[MVS] ZnCuPt2Sc4, film with its surfaces parallel to the (11-20) planes, slab thickness ca. 9 Å, Miller indices {110} in the underlying cubic lattice, Au substitution at the outermost Cu positions: theoretical band gap = 0.00 eV
[DFT (LDA)] V4CuAgGa2 [Pm]: theoretical band gap = 0.00 eV
[DFT-r2SCAN] Y2Ge3N4O3 [P-421m], (100) surface plane, 11.7 Å thick: theoretical band gap = 2.55 eV
[HLE17] Ir2TaZr [P4/mmm], (110) surface plane, 8.4 Å thick: theoretical band gap = 0.00 eV
[DFT-r2SCAN] Mg5SrP4 [P-3m1], (11-20) surface plane, 6.3 Å thick: theoretical band gap = 1.33 eV
[DFT-HSE06] Tl4Ca4S4Br3Cl [R3m]: theoretical band gap = 3.14 eV
[DFT-r2SCAN] GaHg2CsSe4 [I222], (001) surface plane, 13.7 Å thick: theoretical band gap = 1.88 eV
[DFT-HSE06] PtTiSr2O6 [I4/m], (100) surface plane, 11.0 Å thick: theoretical band gap = 2.15 eV
[r²SCAN+D3(BJ)] PdSeS [P3m1], ultrathin sheet, 5L: theoretical band gap = 0.00 eV [experiment: bulk PdSeS (PdS2 type): band gap = 0.65 eV]
[DFT-PBEsol] GaAlIn3P2As3 [Pm]: theoretical band gap = 0.22 eV
[HISS] RbLiCdS2 [C2/m], (010) surface, 8.4 Å film: theoretical band gap = 3.23 eV
[DFT (LDA)] CuRbH2 [Fd-3m]: theoretical band gap = 2.34 eV